MACE-MPA-0 (machine-learned potential) gives Mn₃Ni₆InGa₂ (#164) (-2.4% biaxial strain parallel to (0001)) an energy relative to the unstrained cell of 13.96 meV/atom and a mean in-plane stress, positive in tension of -7.293 GPa.

PBE+rVV10L predicts that pentaniobium trisilicide (#193) has a density of states within about 0.4 eV of the Fermi level of 0.685 states/eV per atom.

PBE predicts that a sheet of TiMoTe₄ (keeping the WMoTe₄ lattice) has a work function of 4.87 eV.

SevenNet-l3i5 (machine-learned potential) predicts that ScBa2TaO6 (Pmm2) has a lowest optical phonon at the zone centre (negative if imaginary) of -100.6 cm⁻¹.

PBE predicts that Pb3CdS4 (Pmmm) has a volume of 25.4 Å³ per atom.

PBE predicts that Lu5Co19B6 (P6/mmm) has a net moment of 0.50 μB per atom.

HSE06@PBE gives cadmium zirconate (#161) (+1% biaxial strain parallel to (101̄0)) a calculated band gap of 4.10 eV.

PBE gives KLiTa2O6 (Pmm2) a mean electron mass of 0.48 electron masses.

r2SCAN gives BeO (F-43m) (-0.8% biaxial strain in the (111) plane) an energy relative to the unstrained cell of 1.798 meV/atom and a mean in-plane stress, positive in tension of -4.734 GPa.

r2SCAN gives Ta₆RhPt (#123) a density of states within about 0.2 eV of the Fermi level of 0.753 states/eV per atom.

PBEsol gives CdZn₃O₄ (#156) a shear modulus (Hill average) of 30.85 GPa, a Young's modulus (Hill average) of 85.79 GPa, an elastic constant C11 of 169.8 GPa, an elastic constant C12 of 105.6 GPa, an elastic constant C13 of 104.0 GPa and an elastic constant C33 of 215.2 GPa.

r2SCAN gives Ru₄GeSi₃ (#146) (remark: doubtful: the gap is so narrow that the bands may be inverted) a hole mass (harmonic mean over directions) of 1.415 m_e.